Simulation summary

formula	symmetry	method	result
Ni4IrPt4	No. 139	r²SCAN	quadrupole coupling size (Ir) 264 MHz; highest NQR line (Ir) 132 MHz; field gradient Vzz (Pt) 2.78 ×10²¹ V/m²; field gradient's asymmetry (Pt) 0.29
RbHgInBr4	No. 12	r²SCAN+rVV10	quadrupole coupling size (Hg) 42.0 MHz; highest NQR line (Hg) 21.4 MHz
La3AuSnSe7	P63	r²SCAN+rVV10	quadrupole coupling size (Au) 478 MHz; highest NQR line (Au) 239 MHz
LaIrAuAl5	No. 44	r²SCAN	quadrupole coupling size (Au) 51.9 MHz; highest NQR line (Au) 26.2 MHz
La2Rh3Ir2B4	No. 69	r²SCAN	quadrupole coupling size (Ir) 366 MHz; highest NQR line (Ir) 184 MHz
ZrIr2Zn	No. 123	r²SCAN	quadrupole coupling size (Ir) 416 MHz; highest NQR line (Ir) 208 MHz
EuAu	Pnma	r²SCAN	quadrupole coupling size (Au) 169 MHz; highest NQR line (Au) 92.0 MHz
K2HgReCl8	No. 10	r²SCAN+rVV10	quadrupole coupling size (Hg) 471 MHz; highest NQR line (Hg) 240 MHz; field gradient's asymmetry (Re) 0.14